Computed values

With HSE06 on r2SCAN+rVV10 geometries, we obtain for wurtzite AlN with Sr on 12.5% of the cation sites and Zr on 12.5% of the cation sites (stress-free, one quasi-random Al36Sr6Zr6N48 cell, uniform polarization reversal through the layered hexagonal structure) (remark: not checked against measurements) a switching barrier of 203.7 meV per formula unit. Calculations on ZrO2:(Sc,Mo) in the polar Pca2₁ phase, on 12.5% and 6.25% of cation sites respectively (σ = 0, Zr26Sc4Mo2O64 SQS (one configuration), homogeneous P reversal through Pbcm, O anions traversing the metal planes) with r2SCAN+rVV10 (remark: not checked against measurements) yield a switching barrier of 141.6 meV per formula unit, an energy of the reversed state relative to the start, with the dopants left in place of 0.2 meV per formula unit and a spontaneous polarization (half the charge switched along c) of 71.3 μC/cm². Calculations on polar orthorhombic (Pca21) ZrO2 with uncompensated vacancies on 1.56% of the O sites ((001) film at 0% biaxial strain, Zr32O63 cell, uniform polarization reversal through the tetragonal structure) with HSE06 on r2SCAN+rVV10 geometries (remark: not checked against measurements) yield a switching barrier of 41.2 meV per formula unit. Calculations on wz-ZnO:Na,B with 4.17% Na and 4.17% B as percentages of all cation sites (zero pressure, single Zn44Na2B2O48 SQS realization, lowest switching path found with all atoms free to move independently, 48 f.u.) with HSE06 on r2SCAN+rVV10 geometries (remark: not checked against measurements) yield a switching barrier of 47.2 meV per formula unit. Calculations on wz-Al0.75Sc0.25N:Ca,Si with 2.08% Ca and 2.08% Si as percentages of all cation sites (zero pressure, single Al34Sc12SiCaN48 SQS realization, lowest switching path found with all atoms free to move independently, 48 f.u.) with HSE06 on r2SCAN+rVV10 geometries (remark: not checked against measurements) yield a switching barrier of 69.6 meV per formula unit. Calculations on polar orthorhombic (Pca21) Hf0.5Zr0.5O2 with Sc on 6.25% of the cation sites and Cl on 3.12% of the anion sites (stress-free, one quasi-random Hf15Zr15Sc2O62Cl2 cell, uniform polarization reversal with oxygen crossing the cation planes, through Pbcm) with DFT (r2SCAN) (remark: not checked against measurements) yield a switching barrier of 134.4 meV per formula unit, an energy of the reversed state relative to the start, with the dopants left in place of 2.7 meV per formula unit and a spontaneous polarization (half the charge switched along c) of 64.5 μC/cm². Calculations on wurtzite GaN with Cr on 8.33% of the cation sites (stress-free, one quasi-random Ga44Cr4N48 cell, uniform polarization reversal through the layered hexagonal structure) with DFT-PBEsol (remark: not checked against measurements) yield a switching barrier of 395.2 meV per formula unit and an energy of the reversed state relative to the start, with the dopants left in place of -0.1 meV per formula unit. With HSE06 on r2SCAN+rVV10 geometries, we obtain for polar o-ZrO2 with 6.25% of the cations replaced by Sn ((111) film, 0% biaxial strain, Zr30Sn2O64 SQS cell, homogeneous polarization switching with polar and spacer layers interchanged) (remark: not checked against measurements) a switching barrier of 36.7 meV per formula unit. Calculations on vacancy-compensated Er-doped Pca2₁ HfO2, Er on 6.25% of cation sites and vacancies on 1.56% of O sites ((111) film with εxx = εyy = 0% in the film plane, one Hf30Er2O63 SQS supercell, homogeneous reversal via space group Pbcm, O atoms traversing the cation planes) with HSE06 on r2SCAN+rVV10 geometries (remark: not checked against measurements) yield a switching barrier of 191.7 meV per formula unit. Calculations on wz-AlN:Sr,Sn with 25% Sr and 25% Sn as percentages of all cation sites (zero pressure, single Al24Sr12Sn12N48 SQS realization, lowest switching path found with all atoms free to move independently, 48 f.u.) with r2SCAN+rVV10 (remark: not checked against measurements) yield a switching barrier of 40.7 meV per formula unit. With r2SCAN+rVV10, we obtain for wz-AlN:Mg,Ti with 8.33% Mg and 8.33% Ti as percentages of all cation sites (Al40Mg4Ti4N48 SQS (one configuration), (0001) film strained biaxially by +3%, homogeneous +P to -P or reverse switching through the layered hexagonal structure) (remark: not checked against measurements) a switching barrier of 121.9 meV per formula unit, an energy of the reversed state relative to the start, with the dopants left in place of 5.1 meV per formula unit and a spontaneous polarization (half the charge switched along c) of 112.7 μC/cm². With DFT (LDA), we obtain for wurtzite AlN with Be on 25% of the cation sites and Si on 25% of the cation sites (stress-free, one quasi-random Al24Be12Si12N48 cell, lowest unconstrained path found for polarization reversal in 48 formula units) (remark: not checked against measurements) a switching barrier of 90.4 meV per formula unit.